Computed values

Ca6GaAl(100) slab [I4/mmm], film 7.9 angstroms in thickness; vdW-DF3-opt1 (remark: doubtful: it includes the strain energy of another functional's geometry); surface energy 0.66 J/m2
K2NaSbO4(100) slab [I-4], film 9.2 angstroms in thickness; DFT-r2SCAN (remark: doubtful: it includes the strain energy of another functional's geometry); surface energy 0.38 J/m2
Pd8GaTe2(010) slab [P-1], film 12.0 angstroms in thickness; r²SCAN+SOC (remark: doubtful: it includes the strain energy of another functional's geometry); surface energy 0.94 J/m2
BeH2(110) slab [I-42d], film 11.1 angstroms in thickness; DFT-HSE06; surface energy 0.92 J/m2
Sc2SiSe [Cmcm], (001) surface, 7.4 Å film; mBEEF (remark: doubtful: it includes the strain energy of another functional's geometry); surface energy 1.16 J/m2
KNaCu2Te2(11-20) slab [P-3m1], film 11.0 angstroms in thickness; SCAN+rVV10 (remark: doubtful: it includes the strain energy of another functional's geometry); surface energy 0.51 J/m2
Ni2Cu(001) slab [I41/amd], film 15.7 angstroms in thickness; DFT-HSE06 (remark: doubtful: it includes the strain energy of another functional's geometry); surface energy 0.07 J/m2
TaNiB(001) slab [Cmcm], film 6.1 angstroms in thickness; DFT-r2SCAN; surface energy 3.29 J/m2
CrRu3(100) slab [Pmmn], film 8.4 angstroms in thickness; DFT-HSE06 (remark: doubtful: it includes the strain energy of another functional's geometry); surface energy 2.59 J/m2
Fe3Co2(001) slab [I4/mmm], film 14.1 angstroms in thickness; BEEF-vdW (remark: doubtful: it includes the strain energy of another functional's geometry); surface energy 2.58 J/m2
Ba4MgIn [P4/mmm], (110) surface, 6.0 Å film; r²SCAN+SOC (remark: doubtful: it includes the strain energy of another functional's geometry); surface energy 0.38 J/m2
HfCrP(001) slab [Pnma], film 14.9 angstroms in thickness; DFT-r2SCAN (remark: doubtful: it includes the strain energy of another functional's geometry); surface energy 2.42 J/m2
AgZn4 [Immm], (001) surface, 6.8 Å film; DFT-PBEsol; surface energy 1.23 J/m2
HfNb2VC4(100) slab [I4/mmm], film 11.1 angstroms in thickness; DFT-PBEsol; surface energy 1.67 J/m2
Hg2Zn3S5(100) slab [Imm2], film 3.9 angstroms in thickness; PET-OMat-S+D3(BJ) (machine-learned potential); surface energy 0.43 J/m2
Sc6SiS5(010) slab [C2/m], film 11.0 angstroms in thickness; DFT-PBEsol; surface energy 1.16 J/m2
BeCd4Te5(100) slab [Imm2], film 6.7 angstroms in thickness; SevenNet-l3i5 (machine-learned potential); surface energy 0.19 J/m2
Hf3Fe2Cu(110) slab [P4/mmm], film 6.6 angstroms in thickness; r²SCAN+rVV10; surface energy 2.45 J/m2
Mg4In3 [P63/m], (0001) surface, 5.3 Å film; DFT-PBEsol; surface energy 0.56 J/m2
Y3ZnGa2(110) slab [P4/mmm], film 9.9 angstroms in thickness; SevenNet-l3i5 (machine-learned potential); surface energy 0.72 J/m2
Ga2Al3AsSb4(010) slab [Cm], film 4.3 angstroms in thickness; sX-LDA (remark: doubtful: it includes the strain energy of another functional's geometry); surface energy 0.59 J/m2
Ti3Co2Cu(10-10) slab [P-3m1], film 3.6 angstroms in thickness; BEEF-vdW (remark: doubtful: it includes the strain energy of another functional's geometry); surface energy 2.11 J/m2
MgGa2GeO6(010) slab [C2/c], film 10.4 angstroms in thickness; DFT-r2SCAN; surface energy 1.28 J/m2
Na2CrF4(010) slab [P21/c], film 4.7 angstroms in thickness; DFT-PBEsol; surface energy 0.27 J/m2